carbon-doped InAlP2 (P-4m2) with [C_In] = 1.4×10²¹ cm⁻³ (12.5% of that sublattice), ordered alloy host, neutral periodic dopants, undoped r2SCAN lattice kept, Wyckoff site symmetry m, no SOC; TASK on r2SCAN geometries (remark: not checked against measurements; another form is close in energy, and other methods may prefer it; the valence band edge is ill-defined); calculated C p in-gap level position (minority spin, mean) relative to the valence band maximum 1.76 eV; calculated minority-spin C p in-gap band minimum relative to the VBM 1.56 eV; calculated E_top(C p, minority spin, in gap) − E_VBM 1.87 eV; filling of the minority-spin C p level in the gap 0.0 %; C site projection of the spin-minority C p-derived gap state 37 %